Simulation summary

Task: estimate the DFT (LDA) result for CsVSe$_{2}$ (space group C2/c, no. 15) (spins ferromagnetic).
Answer: theoretical E$_{g}$ 0.0 eV

Task: estimate the DFT-PBEsol result for CaRuO$_{4}$ (space group I4$_{1}$/amd, no. 141) (-2% biaxial strain in the (001) plane).
Answer: theoretical E$_{g}$ 0.5 eV

Q: What does hybrid DFT (HSE06) give for Ag$_{2}$CuNTe$_{4}$ (space group P$\bar{4}$2$_{1}$m, no. 113)?
A: The theoretical E$_{g}$ is 0.0 eV.

Task: estimate the DFT (LDA) result for NbMoTe$_{4}$ (space group P$\bar{3}$m1, no. 164) (+2% biaxial strain in the (0001) plane).
Answer: theoretical E$_{g}$ 0.0 eV